Computed values

At the r2SCAN level, cubic MgTiCuZn [#216] shows a lattice constant a of 6.222 Å, a density of 5.545 g/cm³, a mean distance to the nearest neighbour of 2.694 Å, a shortest distance from Mg to its first shell of neighbours of 2.694 Å and a longest distance from Mg to its first shell of neighbours of 2.694 Å.

According to r2SCAN+D3(BJ), monoclinic Sn₂O₃ [#12] (-2% biaxial strain in the (001) plane) has a lattice constant a of 14.28 Å, a lattice constant b of 3.150 Å, a lattice constant c of 7.835 Å, a density of 6.220 g/cm³, a mean distance to the nearest neighbour of 2.064 Å and a shortest distance from O to its first shell of neighbours of 2.037 Å.

According to r2SCAN, trigonal CV₂ [#164] has a lattice constant a of 2.877 Å, a lattice constant c of 4.501 Å, a density of 5.861 g/cm³, a mean distance to the nearest neighbour of 2.017 Å and a mean distance from V to its 3 nearest neighbours of 2.017 Å. In experiments on CV2 (P-3m1), a = 2.906, c = 4.597 Å (Mo2C type, pseudohexagonal) and the density is 5.75 g/cm³ (Mo2C type, x-ray).

At the r2SCAN level, CsRbAu2Te2Se4 [C2] (-0.5% uniaxial strain along [100]) shows a lattice constant a of 6.871 Å, a lattice constant b of 12.94 Å, a lattice constant c of 7.912 Å, a density of 5.744 g/cm³, a mean distance to the nearest neighbour of 2.681 Å and a shortest distance from Rb to its first shell of neighbours of 3.522 Å.

At the r2SCAN level, Sc4La3BiO12 [P1] (-2% biaxial strain in the (001) plane) shows a lattice constant a of 5.629 Å, a lattice constant b of 5.632 Å, a lattice constant c of 10.08 Å, a density of 6.320 g/cm³, a mean distance to the nearest neighbour of 2.123 Å and a shortest distance from O to its first shell of neighbours of 2.022 Å.

At the r2SCAN level, Ir2Cu3 [C2/m] shows a lattice constant a of 4.615 Å, a lattice constant b of 2.663 Å, a lattice constant c of 10.58 Å, a density of 14.85 g/cm³, a mean distance to the nearest neighbour of 2.562 Å and a mean distance from Cu to its 12 nearest neighbours of 2.609 Å.

According to r2SCAN, orthorhombic Ti₃Ru [#71] has a lattice constant a of 3.100 Å, a lattice constant b of 4.484 Å, a lattice constant c of 9.023 Å, a density of 6.480 g/cm³, a mean distance to the nearest neighbour of 2.612 Å and a shortest distance from Ru to another atom of 2.575 Å.

According to r2SCAN, tetragonal KTlCd₂F₄Cl₂ [#107] (at 1 GPa) has a lattice constant a of 6.184 Å, a lattice constant c of 10.72 Å, a density of 4.984 g/cm³, a mean distance to the nearest neighbour of 2.386 Å and a mean distance from the K site to its 4 nearest neighbours of 2.711 Å.

At the r2SCAN level, NaLi2BrI2 [I4/mmm] (at 2 GPa) shows a lattice constant a of 4.117 Å, a lattice constant c of 17.72 Å, a density of 4.098 g/cm³, a mean distance to the nearest neighbour of 2.843 Å, a shortest distance from I to its first shell of neighbours of 2.921 Å and a longest distance from I to its first shell of neighbours of 3.084 Å.

According to r2SCAN, rhombohedral SrSe [#160] has a lattice constant a of 4.352 Å, a lattice constant c of 22.83 Å, a density of 4.432 g/cm³ and a mean distance to the nearest neighbour of 3.134 Å. As measured, SrSe (Fm-3m) has a density of 4.54 g/cm³.

At the r2SCAN level, orthorhombic SrSn₂Se₃ [#71] shows a lattice constant a of 4.334 Å, a lattice constant b of 6.110 Å, a lattice constant c of 13.02 Å, a density of 5.412 g/cm³, a mean distance to the nearest neighbour of 3.039 Å and a mean distance from Sr to its 6 nearest neighbours of 3.092 Å.

At the HSE06 level, rhombohedral YCd₂SbO₆ [#146] shows a lattice constant a of 5.583 Å, a lattice constant c of 14.57 Å, a density of 6.731 g/cm³, a mean distance to the nearest neighbour of 2.057 Å, a shortest distance from Y to its first shell of neighbours of 2.210 Å and a longest distance from Y to its first shell of neighbours of 2.307 Å.

According to HSE06, orthorhombic ordered In₀.₈Ga₀.₂P₀.₈Sb₀.₂ [#44] (at 6 GPa) has a lattice constant a of 4.086 Å, a lattice constant b of 4.088 Å, a lattice constant c of 29.07 Å, a density of 5.298 g/cm³, a mean distance to the nearest neighbour of 2.479 Å and a shortest distance from Sb to its first shell of neighbours of 2.689 Å.

At the HSE06 level, orthorhombic Cu₂SiS₃ [#44] (-0.75% biaxial strain in the (010) plane) shows a lattice constant a of 3.595 Å, a lattice constant b of 11.05 Å, a lattice constant c of 5.325 Å, a density of 3.945 g/cm³, a mean distance to the nearest neighbour of 2.180 Å and a shortest distance from Si to its first shell of neighbours of 2.084 Å. Measurements on unstrained Cu2SiS3 (wurtzite, P63mc) find a density of 3.81 g/cm³ (high-temperature modification).

At the PBEsol level, antifluorite Na₂S [#225] shows a lattice constant a of 6.492 Å, a density of 1.894 g/cm³, a mean distance to the nearest neighbour of 2.811 Å and a mean distance from S to its 8 nearest neighbours of 2.811 Å. When it is measured, a = 6.53 Å (fluorite, X-ray diffraction) and the density is 1.856 g/cm³ (cubic, 287 K).

According to r2SCAN, tetragonal SrRhSn [#129] has a lattice constant a of 4.565 Å, a lattice constant c of 7.462 Å, a density of 6.604 g/cm³, a mean distance to the nearest neighbour of 2.877 Å and a mean distance from Sr to its 8 nearest neighbours of 3.315 Å.